* ScNiSn (Pnma, No. 62): r2SCAN bulk modulus B_0 109 GPa
* Na₂Pt₃Al₉(100) surface (Cmcm, No. 63): r2SCAN specific surface energy 1.11 J m⁻²
* ZnGa₄As₄S (R3m, No. 160): r²SCAN+rVV10 volume per atom 21.9 Å3/atom
* Ba₂Cu₃Ge₅ (Ibam, No. 72): r2SCAN bulk modulus B_0 68 GPa
* Mn3Al2B2 (Cmmm): r2SCAN ρ 5.22 g/cm^3, formation energy with respect to competing phases 33 meV/atom, cohesive energy 4.53 eV per atom, electronic DOS g(E_F) 0.38 per eV per atom
* Ge₃Sb₄O₁₂ (I4̄3d, No. 220): HSE06 fractional four-phonon scattering rate Γ_4/Γ_tot of heat-carrying phonons at 300 K from the HSE06 Boltzmann transport equation (BTE) 8.3 %
* trirutile copper(II) tantalate: r2SCAN net magnetization 0.00 μB per atom
* ZnSb2F8 (P21/c): HSE06 calculated band gap E_g 5.66 eV
* zircon-type yttrium vanadate: GLLB-SC calculated GLLB-SC band gap 4.96 eV; vs experiment: band gap 3.8 eV
* 4H-BaSrMn₂O₆: r²SCAN+U volume per atom 12.2 Å3/atom
* SnTe5 (P2/m), (10-2) surface: r2SCAN work function φ 4.74 eV
* ScSbS3 (Pnma): HSE06+D3 calculated band gap E_g 2.03 eV